First-principles data

compound  space group  case  functional  remark  isotropic ¹¹B hyperfine coupling a [MHz]  axial ¹¹B hyperfine coupling b (A∥ = a + 2b) [MHz]
cubic BN  #216  carbon–carbon complex (C_N–C_N), charge -1, spin 1/2, about C2v symmetry, nucleus: B with 4 N at 1.55 to 1.57 Å, 3.05 Å from the atom with the most spin, mean of 4 alike  HSE06  in a test radical the isotropic part was over 25% off the all-electron value  1.09  0.74